First-principles data

alpha-Al2O3 in R-3c, pair made of a substitutional Ge impurity at the Al site and a substitutional Si impurity at the Al site (GeAl–SiAl), charge +1, spin 1/2, about C1 symmetry, nucleus: O with 3 Al at 1.85 to 2.00 Å and 1 Ge at 1.87 Å, 1.87 Å from the atom with the most spin
functional: r²SCAN on HSE06 geometries
remark: this charge is never the stable one; the sign means little, as η is near 1
oxygen-17 quadrupole coupling constant (QCC): -2.99 MHz

HfO2 in Pca21, pair made of a substitutional La impurity at the Hf site and a substitutional Zr impurity at the Hf site (LaHf–ZrHf), charge 0, spin 1/2, about C1 symmetry, nucleus: O with 1 O at 2.08 Å, 2 Hf at 2.09 to 2.10 Å and 1 La at 2.32 Å, with the most spin
functional: r²SCAN on HSE06 geometries
remark: a lower, rearranged state exists; the electron may be partly the host's own
oxygen-17 quadrupole coupling constant (QCC): -8.00 MHz
net unpaired spin inside the atomic Voronoi polyhedron: 0.488 electrons